Calculated properties

Fr2CuMnS4 (Fddd) / r²SCAN+rVV10 shifted to the HSE06 gap / static index of refraction (electronic only) 2.70 / electronic dielectric constant 7.30 / refractive index n (λ = 589 nm) 2.20 / double refraction at long wavelengths 0.883 / birefringence value (Δn) at λ = 589 nm 0.362 / E_onset (direct absorption, α = 1/μm) 1.00 eV
Na4Al3Si3O12Cl (P-43n) / HSE06 / calculated Eg (direct) 6.51 eV / calculated SOC-corrected band gap 6.51 eV
CaLaGa3O7 (P2_1) / r2SCAN / average Bader charge of Ca 1.65 e / average Bader charge of La 2.24 e / average Bader charge of Ga 1.89 e / average Bader charge of O -1.36 e
Zn9Ga2Al (P4/mmm) / r2SCAN / unscreened free-carrier plasma energy ħω_p 10.87 eV / lowest bare plasma energy over all polarisations 10.44 eV / lowest plasmon energy ħω_pl 13.05 eV / −ε′/ε″ (633 nm) 2.6 / percentage of solar radiation absorbed by an opaque slab 10 % / T_lum (film thickness 10 nm) 17 %
PdCu (R-3m) / r2SCAN / average Bader volume per Pd atom 15.1 Å3 / average Bader volume per Cu atom 11.6 Å3
CaGeSi (C2/m) / r2SCAN / main component Vzz of the EFG tensor at Ca -1.49 ×10²¹ V/m² / EFG asymmetry parameter η at the Ca site 0.00 / modulus of the calcium nuclear quadrupole coupling e²Qq/h 1.47 MHz / highest pure quadrupole resonance frequency of calcium 0.315 MHz / main component Vzz of the EFG tensor at Ge -7.91 ×10²¹ V/m² / EFG asymmetry parameter η at the Ge site 0.38
Sc2GeAs (Cmcm) / r2SCAN (remark: metallic, and in good metals electrons carry most of the heat) / κe (Wiedemann–Franz, 300 K) 21 W/(m K) / bulk-to-shear modulus ratio 1.57 / longitudinal sound velocity 5.85 km/s / speed of sound (transverse waves) 3.43 km/s / Debye sound velocity vD 3.80 km/s / Debye characteristic temperature 417 K / minimum lattice thermal conductivity 0.96 W/(m K)
HfTiB3 (Cmcm) / r2SCAN / shortest B–B distance 1.75 angstrom / Ti–B nearest-neighbor distance 2.41 angstrom / Hf–B nearest-neighbor distance 2.45 angstrom
MgAuZn (Cmcm) / r2SCAN / density of states at the Fermi level with spin-orbit coupling 0.29 per eV per atom
AlSeI (Pca2_1) / r²SCAN+rVV10 / distance to the convex hull 8 meV atom⁻¹ / E_coh 3.53 eV/atom / calculated density 3.97 g/cm³ / E_form (SOC) -0.890 eV/atom; vs measured: AlSeI (monoclinic, P21/m): density 3.3 g/cm³
Y2NiGa8 (P4/mmm) / r2SCAN / electronic DOS at the Fermi energy 0.32 per eV per atom
Sr2ZnSn3 (Pmm2) / r2SCAN / imaginary part of the interband dielectric function at 3 eV 12 / imaginary part of the interband dielectric function at 5 eV 5.1
K3Na3CoF8 (R-3m) / r²SCAN+U / local magnetic moment on Co 2.65 μB
Ba2Ag3In4Al (P-4m2) / r2SCAN / reflectance at a wavelength of 450 nm 50 % / reflectance at a wavelength of 550 nm 53 % / reflectance at a wavelength of 633 nm 63 % / reflectance at a wavelength of 650 nm 63 %
C20H22B2N2O14 (P-1) / r²SCAN+rVV10 / heat of formation -0.6 eV/atom
Ni3(AsO4)2 (Cmce) / HSE06 / calculated band gap 4.2 eV